Calculated properties

adsorbate-free Pt(111), N atom (in C6H18HfN3; bonded to 2 C and Hf, and to Pt of the surface) of the adsorbed product of the step Hf(NMe2)4 → Hf(NMe2)3* + NMe2*, coverage 0.94 per nm²
functional: r2SCAN ΔSCF on r2SCAN+rVV10 geometries
remark: not checked against measurements; the program warned about the relaxation's electronic state; the product may have lower forms
work-function-corrected N 1s BE shift (adsorbate-free surface Φ added) relative to N bonded to 2 C and Hf in gas-phase TDMAHf: 1.14 eV
N 1s BE shift (initial-state only, adsorbate-free surface WF added, vs. N bound to 2 C and Hf in Hf(NMe2)4 gas): 3.77 eV
final-state (screening) part of the N 1s shift (relative to N bonded to 2 C and Hf in gaseous Hf(NMe2)4, after adding the adsorbate-free surface's work function): -2.63 eV